Simulation summary

crystal & symmetry & method & N(E) within ~0.4 eV of EF [states/eV per atom] \\
\hline
Sc3AsSe2 & C2/m & r2SCAN & 0.479 \\